With DFT-PBEsol, we obtain for cubic perovskite cesium cadmium bromide [Pm-3m] (keeping the CsGeBr3 lattice) an electron band mass of 0.14 mₑ.

With DFT-PBE, we obtain for HfNiSb [Pnma] a net magnetization of 0.0 μB/atom.

With HSE06@PBE, we obtain for In2Ga3AlP6 [Cm] a theoretical bandgap energy of 1.8 eV.

With DFT-PBEsol, we obtain for Sr2BiNbO6 [I4/m] (at 7.5 gigapascals) a hole conductivity effective mass (directional harmonic mean) of 0.411 mₑ.

With MEAM (force field), we obtain for CSi5 [I-4m2] (under +0.75% shear between [100] and [001]) a strain energy per atom of 0.246 meV/atom and a shearing stress of 0.581 GPa.

Calculations on ZrWC2 [P-6m2] ((0001) biaxial strain, ε = -1%) with revPBE yield a V/N of 12 Å³ per atom.

With PET-OMAD-S (machine-learned potential), we obtain for tetragonal hafnium oxide (+3% strain along [100], no Poisson relaxation) a strain energy per atom of 10.85 meV/atom and a uniaxial stress (tension positive) of 10.51 GPa.

With DFT (LDA), we obtain for Ti2GaAl [Cmmm] (+1.5% equibiaxial strain in (100), other strain components zero) a density of states within about 0.2 eV of the Fermi energy of 0.861 states/eV per atom and an avg. Fermi velocity vF of 3.143 10⁵ m/s.